First-principles data

α-cristobalite SiO2(101) with 4.9 Q³ silanols per nm², reaction O-[C3H9Si]* + MoCl5 → O-MoCl4* + [C3H9Si]Cl at a full inhibitor layer of (dimethylamino)trimethylsilane (bound by SiMe3(NMe2) + H* → SiC3H9* + C2H7N; 2.5 per nm²), less one molecule per cell,, at a gas pressure of 10 Pa, in a 1.63 nm² simulation cell | transition-state theory on optB88-vdW//r²SCAN+rVV10 (remark: not checked against measurements; an unconfirmed saddle; with estimated vibrations) | log10 of the net rate per site in s⁻¹ at 250 °C, ignoring competing reactions -19.0 | log10 of the net rate per site in s⁻¹ at 400 °C, ignoring competing reactions -15.2 | log10 of the net rate per site in s⁻¹ at 550 °C, ignoring competing reactions -12.8
a-HfO2 with a surface OH coverage of 6.7 per nm², reaction O-H* + HfCp(NMe2)3 → O-Hf(C5H5)(NMe2)2* + HNMe2 (HfCp(NMe2)3 = (cyclopentadienyl)tris(dimethylamido)hafnium) at a full inhibitor layer of 1,2,4-triazole (bound by triazole + OH* → C2H2N3* + H2O; 4.2 per nm²), less one molecule per cell,, at a gas pressure of 10 Pa, in a 1.19 nm² simulation cell | transition-state theory on ωB97M-V//r²SCAN+rVV10 (remark: not checked against measurements; a surface atom is drawn up, over an unknown barrier; from a constrained structure, not a true saddle; one patch of a glass that a learned potential made; the top may be a constrained point on the way into the layer; with estimated vibrations) | log10 of the net rate per site in s⁻¹ at 150 °C, ignoring competing reactions -9.4 | log10 of the net rate per site in s⁻¹ at 250 °C, ignoring competing reactions -8.7 | log10 of the net rate per site in s⁻¹ at 350 °C, ignoring competing reactions -8.3
pristine W(110), reaction [C6H6N]* + MoO2Cl2 → Cl* + [C6H6N]MoO2Cl* at a full inhibitor layer of aniline (bound by aniline → C6H6N* + ½ H2; 2.7 per nm²), at a gas pressure of 10 Pa, in a 1.48 nm² simulation cell | transition-state theory on r²SCAN+rVV10 (remark: not checked against measurements; no saddle was found; the product can fall back, so it assumes a further step that takes 1 s; the products lie above the transition state; with estimated vibrations) | log10 of the net rate per site in s⁻¹ at 250 °C, ignoring competing reactions -21.0 | log10 of the net rate per site in s⁻¹ at 400 °C, ignoring competing reactions -16.3 | log10 of the net rate per site in s⁻¹ at 550 °C, ignoring competing reactions -13.3
Ru(0001)-(2×2)-O (0.25 ML, hcp sites), reaction [C4H9S]* + HfCl4 → Cl* + [C4H9S]HfCl3* at a full inhibitor layer of butanethiol (bound by BuSH → C4H9S* + ½ H2; 5.7 per nm²), less one molecule per cell,, at a gas pressure of 10 Pa, in a 1.76 nm² simulation cell | transition-state theory on optB88-vdW//r²SCAN+rVV10 (remark: not checked against measurements; from a constrained structure, not a true saddle; the reference layer relaxed to a lower form; the top may be a constrained point on the way into the layer; with estimated vibrations) | log10 of the net rate per site in s⁻¹ at 150 °C, ignoring competing reactions -20.1 | log10 of the net rate per site in s⁻¹ at 250 °C, ignoring competing reactions -16.2 | log10 of the net rate per site in s⁻¹ at 350 °C, ignoring competing reactions -13.7